{"compound": "B2 ScAl", "method": "rev-vdW-DF2", "Poisson's ratio (Hill average)": 0.280}